Compound  Method  Calculated direct band gap [eV]
zinc-blende MnS  OFR2  1.48